Simulation summary

trigonal MnInAsO6 [P312] / r2SCAN+U / formation energy -1.8 eV/atom